gas-phase dissociative electron attachment e⁻ + WCl5(thf) → WCl4(thf)⁻ + Cl, thf: tetrahydrofuran / PBE0-D3(BJ)//ωB97X-D3(BJ) (remark: not checked against measurements) / minimum energy thermochemically required for the reaction at 0 K: 1.03 eV
AFE Pbca Hf0.5Zr0.5O2 containing substitutional N (3.12% of anion sites) and compensating O vacancies (1.56% of O sites), clamped to the polar phase's (111) plane at +2% biaxial strain, in its own lowest orientation, one quasi-random Hf16Zr16O61N2 cell / r²SCAN+rVV10 / volume per cation: 34.24 Å^3 / half the trace of the in-plane stress tensor (tensile positive): 8.1 GPa
shorted metal-ferroelectric-metal structure of Pca2_1 Hf0.5Zr0.5O2(001) with Cu(111) as top and bottom electrodes, 8 cation planes thick, ordered alloy, fcc Cu strained to fit the film, abrupt single-domain model, polarization counted from cubic fluorite / r²SCAN+rVV10 (remark: this method missed its lab check; includes any change in the interface's bonding) / n-type Schottky barrier for P away from the electrode relative to P toward it: -0.86 eV / effective screening length λ_eff: -0.059 Å
clean (001)-oriented monoclinic HfO2 surface, B atom (bonded to 3 Cl, and to O of the surface) of intact adsorbed BCl3, coverage 0.95 per nm² / PBEsol ΔSCF on r²SCAN+rVV10 geometries (remark: not checked against measurements; the surface is metastable, as it has a lower form; at best metastable, as a reacted form is lower; a bond of the surface opens) / B 1s BE shift from B with 3 bonded Cl neighbors in BCl3 vapor: -1.36 eV
gaseous ReI2, name: rhenium diiodide / G0W0@ωB97X-D3(BJ)//ωB97X-D3(BJ) (remark: not checked against measurements) / binding energy of the occupied level numbered 1 from the HOMO, degenerate sets counted once: 8.7 eV / binding energy of the occupied level numbered 2 from the HOMO, degenerate sets counted once: 9.8 eV / binding energy of the occupied level numbered 3 from the HOMO, degenerate sets counted once: 10.2 eV / binding energy of the occupied level numbered 4 from the HOMO, degenerate sets counted once: 10.3 eV / binding energy of the occupied level numbered 5 from the HOMO, degenerate sets counted once: 10.5 eV / binding energy of the occupied level numbered 6 from the HOMO, degenerate sets counted once: 10.7 eV
F on Sb's site in free-standing monolayer antimonene (buckled honeycomb) / HSE06 hybrid DFT (remark: the same atoms are lower as another defect; such sites, shapes and spins missed their lab check) / μ_spin, net, at charge +1: 1 μ_B / nearest-neighbour F–Sb distance in charge state +1: 1.97 Å / Bader charge of the F atom in charge state +1: -0.78 e / μ_spin, net, at charge 0: 0.0 μ_B / nearest-neighbour F–Sb distance in charge state 0: 1.95 Å / Bader charge of the F atom in charge state 0: -0.77 e
hydroxylated monoclinic ZrO2(-111), with 4.5 bridging OH per nm², reaction O-Ti(NMe2)3* + H2O → O-Ti(NMe2)2(OH)* + HNMe2 (co-reactant's ligand exchange; following O-H* + Ti(NMe2)4 → O-Ti(NMe2)3* + HNMe2; the grafted Ti is bonded to two O of the surface), 1.33 nm² cell / rev-vdW-DF2//r²SCAN+rVV10 (remark: r2SCAN+rVV10 missed its lab check on barriers; a higher saddle may lie on the way; a lower path may exist; the barrier may be largely the molecule's release from another site) / E_act (adsorbed reactants → TS): 1.36 eV / transition-state energy relative to the separated reactants: 0.29 eV / reverse barrier from the adsorbed products: 0.64 eV
ordered Hf0.5Zr0.5O2 (Pc), defect pair of lanthanum on the hafnium site and a hydrogen interstitial defect, polar orthorhombic phase, Hf and Zr in alternate (001) planes, charge +1, spin 1/2, about C1 symmetry, nucleus: La with 8 O at 2.30 to 2.94 Å and 1 H at 2.92 Å, part of the defect, 2.31 Å from the atom with the most spin / PBEsol on HSE06 geometries (remark: a lower, rearranged state exists; the isotropic part lacks core polarization) / isotropic hyperfine constant a_iso of ¹³⁹La: 83.6 MHz / b(¹³⁹La) (A∥ = a_iso + 2b): 53.6 MHz